1. YAgSn2S4 (P2/m), (100) surface, ending in half a plane of YSn over 2 S, from the bulk band edges: DFT-r2SCAN IP 4.13 eV
2. SrZnAsF (P4/nmm), (101) surface, ending in Sr over ZnF, from the bulk band edges: DFT-r2SCAN IP 2.66 eV
3. GdAG (Ia3̄d), (110) surface plane, a half-occupied layer of Al termination above O, from the bulk band edges: DFT-r2SCAN IP 7.20 eV
4. Ba₃TaAs₃O (Pnma), (010) surface plane, Ba termination above As, from the bulk band edges: DFT-HSE06 IP 3.49 eV
5. cadmium sulphate (Cmcm), (010) surface plane, 2 O termination above S, from the bulk band edges: DFT-HSE06 IP 9.48 eV
6. MgZnTe₂ (R3m), (101̄4) surface plane, a half-occupied layer of MgZn termination above Te, from the bulk band edges: DFT-HSE06 IP 6.35 eV
7. Sr₃CaRhO₆ (R3̄c), (022̄1) surface plane, O (out of SrCaO₂) termination above Sr, from the bulk band edges: DFT-r2SCAN IP 3.21 eV
8. Sr₂YGaS₅ (Cmc2₁), (100) surface plane, Sr₂YGaS₅ termination above Sr₂YGaS₅, from the bulk band edges: DFT-r2SCAN IP 5.40 eV
9. trititanium pentoxide (C2/m), (001) surface plane, O termination above Ti, from the bulk band edges: r²SCAN+U IP 4.98 eV
10. MgTiIrAl (F-43m), (111) surface, ending in half a plane of Mg over Al, from the bulk band edges: DFT-HSE06 IP 3.59 eV
11. Sr₂CuAgAs₂ (P6̄m2), (101̄2) surface plane, AgAs termination above 2 Sr, from the bulk band edges: DFT-r2SCAN IP 2.94 eV
12. stannite-type CuZn₂GaS₄, (110) surface plane, Zn₂S₂ termination above CuGaS₂, from the bulk band edges: DFT-r2SCAN IP 5.65 eV
13. rosiaite-type calcium metaantimonate, (0001) surface plane, a half-occupied layer of Ca termination above 3 O, from the bulk band edges: DFT-r2SCAN IP 5.89 eV
14. MgZrO3 (R3c), (11-20) surface, ending in O over 2 O, from the bulk band edges: DFT-HSE06 IP 8.34 eV
15. C₆H₈ClCuN₂ (C2/c), (100) surface plane, H₂Cl termination above 2 C, from the bulk band edges: DFT-HSE06 IP 6.25 eV
16. HgP₂ (P6₃/mmc), (0001) surface plane, P termination above P, from the bulk band edges: DFT-HSE06 IP 4.91 eV
17. Ag₂FeSiS₄ (Pc), (010) surface plane, S termination above AgFeS, from the bulk band edges: DFT-r2SCAN IP 5.51 eV
18. barium metaniobate (Pmma), (100) surface plane, a half-occupied layer of BaO termination above O, from the bulk band edges: DFT-r2SCAN IP 5.72 eV
19. NiTi₂O₅ (Cmcm), (110) surface plane, 2 O termination above O, from the bulk band edges: r²SCAN+U IP 6.55 eV
20. Mg₃NF₃ (Pm3̄m), (100) surface plane, MgF₂ termination above Mg₂NF, from the bulk band edges: DFT-r2SCAN IP 4.53 eV
21. strontianite (strontium carbonate) (Pnma), (101) surface plane, 2 O termination above SrC, from the bulk band edges: DFT-r2SCAN IP 5.82 eV
22. MgCd₇Te₈ (F4̄3m), (210) surface plane, a half-occupied layer of Te termination above 4 Cd, from the bulk band edges: DFT-HSE06 IP 6.30 eV
23. Ba₃NbP₃O (Pnma), (010) surface plane, Ba termination above P, from the bulk band edges: DFT-HSE06 IP 3.45 eV
24. IrP₃O₉ (P1̄), (010) surface plane, a half-occupied layer of O termination above a half-occupied layer of Ir, a half-occupied layer of O and O, from the bulk band edges: DFT-HSE06 IP 8.51 eV
25. Ca4RuO6 (R-3c), (01-12) surface, ending in O over 2 Ca, from the bulk band edges: DFT-r2SCAN IP 3.72 eV
26. Hf₂(CN₂)N₂ (P3̄m1), (011̄1) surface plane, N termination above N and Hf₂C, from the bulk band edges: DFT-HSE06 IP 6.23 eV
27. SnRuTe (P2₁/c), (100) surface plane, Sn termination above Ru, from the bulk band edges: DFT-HSE06 IP 4.50 eV
28. Bi₂P₄O₁₃ (C2/c), (201̄) surface plane, O termination above O and 2 O, from the bulk band edges: DFT-r2SCAN IP 8.73 eV
29. Ba3CdTa2O9 (P-3m1), (01-12) surface, ending in half a plane of O over BaTa, from the bulk band edges: DFT-r2SCAN IP 5.78 eV
30. MgRh2SnO6 (R3), (0001) surface, ending in Sn over 3 O, from the bulk band edges: DFT-r2SCAN IP 5.11 eV
31. SrMn(CO₃)₂ (R3̄), (0001) surface plane, a half-occupied layer of Mn termination above CO₃, from the bulk band edges: DFT-HSE06 IP 5.34 eV
32. Tl₄Ta₂S₁₁ (P1̄), (001) surface plane, Tl termination above S, from the bulk band edges: r²SCAN+rVV10 IP 5.21 eV